Calculated properties

When AgAu3O6 (space group P1) (wavelength: 2090) is calculated with at 2090 nm, r2SCAN carried to HSE06's gap by Miller's rule, the highest phase-matchable effective SHG coefficient at 2090 nm is 30.65 pm/V, the phase-matched figure of merit d_eff²/n³ at 2090 nm is 40.44 pm²/V², the d_powder(2090 nm) is 26.40 pm/V and the maximum SHG coefficient d for parallel pump and harmonic polarizations at 2090 nm is 53.98 pm/V.
We ran at 2090 nm, r2SCAN carried to HSE06's gap by Miller's rule on Cs2TeSe3 (space group Cm) (wavelength: 2090) and found that its highest phase-matchable effective SHG coefficient at 2090 nm is 20.76 pm/V, its phase-matched figure of merit d_eff²/n³ at 2090 nm is 48.74 pm²/V², its d_powder(2090 nm) is 20.20 pm/V and its maximum SHG coefficient d for parallel pump and harmonic polarizations at 2090 nm is 43.77 pm/V.
When MgGa2Te2Se2 (space group P1) (wavelength: 2090) is calculated with at 2090 nm, r2SCAN carried to HSE06's gap by Miller's rule, the highest phase-matchable effective SHG coefficient at 2090 nm is 41.37 pm/V, the phase-matched figure of merit d_eff²/n³ at 2090 nm is 100.083 pm²/V², the d_powder(2090 nm) is 37.61 pm/V and the maximum SHG coefficient d for parallel pump and harmonic polarizations at 2090 nm is 69.60 pm/V.